r2SCAN meta-GGA run on TiCoAgCu (space group P4mm), at 8 GPa finished: unit-cell parameter a = 2.994 Å, length of lattice vector c = 5.853 Å, D_calc = 8.806 g cm⁻³, ⟨dNN⟩ = 2.494 Å, distance from titanium to the closest atom in its first coordination shell = 2.397 Å, first-shell Ti bond distance (max.) = 3.026 Å
DFT-LDA run on TiMo (space group Cmmm) finished: D(E) averaged from about 0.2 eV below to about 0.2 eV above EF = 1.106 states/eV per atom, average Fermi velocity = 4.783 10⁵ m/s